DFT results

| Crystal | System | Theory | Remark | Result |
|---|---|---|---|---|
| amorphous Al2O3 with 7.2×10¹⁴ OH/cm² | reaction O-H* + SiMe2(NMe2)2 → O-SiMe2(NMe2)* + HNMe2 (SiMe2(NMe2)2 = bis(dimethylamino)dimethylsilane), 1.11 nm² of surface per supercell | ωB97M-V//r²SCAN+rVV10 | not checked against measurements; one patch of a glass that a learned potential made; the slab has a lower form | net reaction energy with reactants and products at infinite separation -1.19 eV |
| Cu(100) with a terrace F coverage of 8.9 nm⁻² | etch step *CuF + *F → CuF2(g) (the Cu is an adatom, and takes F from the terrace), periodic surface cell, 1.01 nm² in area | rev-vdW-DF2//r²SCAN+rVV10 | not checked against measurements | reaction energy to the adsorbed products, before desorption -0.66 eV |
| amorphous WO3, OH coverage 4.1 nm⁻² (native WOx model) | reaction OH* + AcOH → OAc* + H2O (AcOH = acetic acid), 1.46 nm² of surface per supercell | HSE06-D3(BJ)//r²SCAN+rVV10 | not checked against measurements; one patch of a glass that a learned potential made | net reaction energy with reactants and products at infinite separation -0.13 eV |
| otherwise clean Ge(001)-(2×1) surface | reaction H* + H* → H2(g) (recombinative desorption) at the two atoms of one dimer (Ge-H and Sn-H), slab model with a 2.56 nm² lateral cell | rev-vdW-DF2//r²SCAN+rVV10 | not checked against measurements; the surface rearranged as it relaxed | reaction energy to the separated products 0.46 eV; reaction energy to the adsorbed products, before desorption 0.39 eV; desorption energy E_des (gaseous product) 0.07 eV |
| the reaction CHCHCHCHC* + O* → CHCCHCHC* + OH* on Ni(111) | - | r²SCAN+rVV10//rev-vdW-DF2 | not checked against measurements | reaction energy with each species adsorbed separately -0.05 eV |
| Nb2O5 (amorphous) | reaction Nb-O + H2O → Nb-OH + H-O of one molecule with one Nb-O bond, one bond selected for low E_TS, r = 3.99 Å, CN(attacked Nb) = 6 O, CN(leaving O) = 2 Nb, θ(Nb–O–Nb) = 55° and 167° relative to the bond | r²SCAN on r²SCAN+rVV10 geometries | the same calculation in r2SCAN+rVV10 missed its lab check on reaction energies; a learned potential made the glass; other bonds change too; the search is unsure in glasses with a metal; the molecule splits at another bond first; the attacked bond doesn't fully break; counted from a lower form of the glass | reaction energy relative to the gas-phase molecule and the pristine glass (negative = exothermic) -0.80 eV |
| the reaction Ru(EtCp)(dmpd)* + H* → Ru(dmpd)* + EtCpH* on Ru(10-15) | EtCpH: 1-ethylcyclopentadiene, dmpd: 2,4-dimethylpentadienyl | RPBE//rev-vdW-DF2 | this method puts whole depositions too far uphill | reaction energy with each species adsorbed separately -1.11 eV |
| surface step AlH3(N(CH3)3)* → AlH2(N(CH3)3)* + H* on the Al-terminated RuAl(100) surface | - | RPBE//rev-vdW-DF2 | this method puts whole depositions too far uphill | reaction energy with each species adsorbed separately 0.59 eV |